Calculated properties

We ran r2SCAN+D3(BJ) on La₂Al₂I (space group P6₃/mmc) and found that its density of states within about 0.4 eV of the Fermi energy is 0.417 states/eV per atom.
When Sc4Zr3O12 (space group R-3) is calculated with rigid-ion Morse (force field), the bulk elastic modulus is 229 GPa.
When V_{Sb}× in ScGe₂SbTe₅ (space group P3m1) (36-atom supercell, elemental reference states) is calculated with rVV10, the defect formation energy is 1.11 eV.
When scandium tantalate (ScTaO₄) (space group I4₁/a) is calculated with r²SCAN, the atomic volume is 11.0 Å3/atom.
We ran r²SCAN on a (112̄0) slab of cadmium silicon arsenide (CdSiAs₂) (≈8-Å-thick layer with the outermost As substituted by Bi, indices in the ordered crystal's lattice basis) and found that its calculated min. direct gap is 0.567 eV.
When a (001) slab of WMo (approx. thickness: 10 Å, orientation: {211} (parent cubic basis)) is calculated with r²SCAN, the WF is 4.25 eV.
When the (001) gamma-TaNO surface (d_slab = 19.2 Å) is calculated with PBE, the ionization energy is 6.09 eV.
We ran PBE on Nb₂SbO₇F (space group Amm2) and found that its theoretical density is 5.312 g/cm³, its ⟨dNN⟩ is 1.957 Å, its unit-cell parameter a is 3.824 Å, its b-axis length is 6.480 Å, its unit-cell edge length c is 11.06 Å and its mean interatomic distance between antimony and its 6 nearest neighbouring atoms is 2.027 Å.